[RPBE//r2SCAN+rVV10] amorphous InGaZnO4 with 6.9 OH per nm², reaction O-H* + SiCl4 → O-SiCl3* + HCl (first ligand exchange), 1.16 nm² cell (remark: not checked against measurements; one patch of a glass that a learned potential made): binding energy of the reactant to the surface (negative if bound) = 1.04 eV, overall reaction energy ΔE (isolated reactants → isolated products) = -0.40 eV, reaction energy ΔE from non-interacting reactants to adsorbed products, desorption not included = -0.10 eV, gaseous product desorption energy = -0.30 eV
[r2SCAN+rVV10] one Zn atom on free-standing graphene with a divacancy rebuilt as three pentagons and three heptagons, where it lands (remark: the spin state depends on the k-mesh): Zn magnetic moment (Hirshfeld) = 0.00 μB, N↑ − N↓ = 0 μB
[optB88-vdW//rev-vdW-DF2] NH2_ads → NH_ads + H_ads on aluminum-terminated theta-phase CuAl2(001) (remark: the same calculation in rev-vdW-DF2 missed its lab check): activation energy from the adsorbed reactant = 1.17 eV
[transition-state theory on r2SCAN+rVV10] clean Si(001)-2x1, one subsurface As just under the site, reaction SiH2Cl2(g) → SiHCl2* + H* (dissociative adsorption) at the two atoms of one dimer (bare Si and bare Si), 2.36 nm² surface cell (remark: this method missed its lab check on barriers): log10 of the surface reaction rate constant in s⁻¹, starting from the adsorbed state, at 800 °C = 10.9, log10 of the surface reaction rate constant in s⁻¹, starting from the adsorbed state, at 1000 °C = 11.1